β-Si3N4(0001) surface terminated with 6.0 NH2 and 6.0 NH per nm², band of the N-C stretch of CH3 bonded to N (mixed with the N-C stretch of CH2 bonded to C and N; C-C stretch of CH3 bonded to C; the higher in wavenumber of 2 such; one mode per cell) at the reacting site before the step N-Hf(NH2)(NEtMe)2* + NH3 → N-Hf(NH2)2(NEtMe)* + HNEtMe (earlier: Hf(NEtMe)4 binds at N-H and loses NEtMe as HNEtMe, then NH3 replaces the grafted group's NEtMe with NH2, releasing HNEtMe), lateral cell size 1.5 nm² by rev-vdW-DF2 (remark: not checked against measurements) → infrared intensity per cell for polarization perpendicular to the surface 1.8 km/mol
α-cristobalite SiO2(101) with 4.9 single silanols per nm², band of the torsion of OH bonded to Si (mixed with the bend of OH bonded to Hf; one mode per cell) at the reacting site after the step O-Hf(C5H5)(NMe2)(OH)* + H2O → O-Hf(C5H5)(OH)2* + HNMe2 (earlier: HfCp(NMe2)3 binds at O-H and loses NMe2 as HNMe2, then H2O replaces the grafted group's NMe2 with OH, releasing HNMe2), 1.6 nm² cell by PBEsol (remark: not checked against measurements; the product may have lower forms; rough, from few k-points) → IR intensity per cell summed over both in-plane directions 200 km/mol
hydroxylated α-Al2O3(0001), with 15.3 bridging OH per nm², band of the C-C stretch of CH3 bonded to C (mixed with the C-C stretch of CH2 bonded to C and Si; one mode per cell) at the reacting site after the step O-H* + Si(nPr)Cl3 → O-Si(nPr)Cl2* + HCl, 1.4 nm² cell by PBEsol (remark: not checked against measurements; the product may have lower forms; rough, from few k-points) → IR intensity per cell summed over both in-plane directions 6.8 km/mol
H–Si(111) (one Si–H bond per surface Si), band of the Hf-N stretch of N bonded to two C and Hf (mixed with the rock of CH3 bonded to C; 2 modes per cell) at the reacting site after the step Si-H* + Hf(NEtMe)4 → Si-Hf(NEtMe)3* + HNEtMe, lateral cell size 1.2 nm² by r²SCAN+rVV10 (remark: not checked against measurements; the product may have lower forms) → infrared intensity per cell for polarization perpendicular to the surface 0.0 km/mol
bare Mo(110) surface, band of the C-H stretch of CH2 bonded to two Mo and O (the higher in wavenumber of 2 such; one mode per cell) at the reacting site after the step OMe* → H2C=O* + H* (earlier: OMe is adsorbed alone), lateral cell size 1.1 nm² by PBEsol (remark: not checked against measurements; the product may have lower forms) → infrared intensity per cell for polarization perpendicular to the surface 0.0 km/mol
amorphous InGaZnO4 with 6.9 OH per nm², band of the bend of OH bonded to Ga and In (the lower in wavenumber of 2 such; one mode per cell) at the reacting site before the step O-ZrCl3* + H2O → O-ZrCl2(OH)* + HCl (earlier: ZrCl4 binds at O-H and loses Cl as HCl), 1.2 nm² cell by rev-vdW-DF2 (remark: not checked against measurements; one small patch, and a learned potential made the glass; other bonds also changed, which the equation doesn't show; less sure, as it couples to atoms that were held) → infrared intensity per cell for polarization perpendicular to the surface 0.3 km/mol